Within LMBJ, Cu$_2$MgGeTe$_4$ in I-42m is found to have a hole effective mass m$_h$* harmonically averaged over directions of 0.244 m₀.
B$_5$PAs$_2$Sb$_2$ in Imm2 was studied in PET-OMat-S (machine-learned potential) (remark: without LO-TO splitting), where its highest Γ-point phonon frequency equals 715 cm⁻¹.
ScGaTe$_3$ in Cmc2$_1$ was studied in rVV10, where its average volume per atom equals 32.0 A^3/atom.
Within PBEsol, In$_4$NSbPAs in Cm (+1.5% uniaxial strain along [010]) (remark: without LO-TO splitting) is found to have a highest Γ-point phonon frequency of 490 cm⁻¹.
Mg$_2$ScZrAu$_2$In$_2$ in P-4m2 was studied in WC, where its N(E) within ~0.2 eV of E$_F$ equals 0.357 states/eV per atom.
YCuMnGe2 in I-4m2 was studied in MACE-MPA-0 (machine-learned potential), where its C$_{44}$ equals 54.17 GPa, its ν$_H$ equals 0.268, its longitudinal wave speed c$_L$ in a polycrystal equals 4.814 km s⁻¹, its transverse wave speed c$_T$ in a polycrystalline solid equals 2.709 km s⁻¹ and its θ$_D$ from elastic constants equals 345.6 K.
Within PBEsol, Zr$_4$PdAg in Cmmm (remark: without LO-TO splitting) is found to have a highest Γ-point phonon frequency of 218 cm⁻¹.
Within PBEsol, MoCuNi$_2$ in Pmm2 is found to have a ΔH$_f$ of 0.08 eV atom⁻¹.
magnesium carbodiimide (MgCN$_2$) in P6$_3$/mmc (at 3 GPa) was studied in LDA, where its theoretical VBM–CBM gap equals 3.38 eV.
Re$_2$GaC in R3m was studied in r²SCAN (remark: doubtful; without LO-TO splitting), where its highest Γ-point phonon frequency equals 673 cm⁻¹.
Within optB88-vdW, TaS$_2$H in R3m is found to have a hole effective mass m$_h$* harmonically averaged over directions of 0.940 m₀, a G$_H$ of 37.56 GPa, a polycrystalline Young's modulus (Hill) of 93.44 GPa, a C$_{11}$ of 238.8 GPa and a C$_{12}$ of 75.63 GPa.
Within PBEsol, Ni5ZnAl2 in Cmmm is found to have an electrical resistivity at 300 K of 12.2 μΩ cm.
Lu$_2$O$_2$Te in P-3m1 was studied in r2SCAN+D3(BJ) (remark: doubtful), where its average high-frequency dielectric constant equals 6.174 and its orientationally averaged refractive index in the long-wavelength limit equals 2.485.
Within r2SCAN0, Al$_4$NP$_2$As in R3m is found to have an average volume per atom of 18.1 A^3/atom.
Within r²SCAN, SrCaBr2 in R-3m is found to have a cell parameter a of 4.364 Å, a lattice parameter c of 29.36 Å, a crystallographic density D$_x$ of 2.958 g/cm3, an average distance from each atom to its closest neighbor of 3.079 Å, a minimum first-shell distance around Br of 3.045 Å and a largest Br–ligand distance in the first coordination shell of 3.184 Å.
TiTaO$_4$ in I4$_1$md was studied in OFR2 (remark: doubtful: it includes the strain energy of another functional's geometry), where its ΔH$_f$ equals -2.98 eV atom⁻¹.